Simulation summary

At the HSE06@PBE level, AlBN2 [Pm] (+3.6% shear strain between [010] and [100]) shows a computed band gap of 2.77 eV.
According to PBE0@PBE, AlIn2P3 [I-4m2] has a computed band gap of 2.80 eV.
According to revPBE, AlIn2N3 [P-3m1] (uniaxially strained by +1.2% along [0001]) has a computed band gap of 1.14 eV.
At the GW (G0W0@PBE) level, CuAu-ordered Ga0.5Al0.5N shows a computed band gap of 4.05 eV.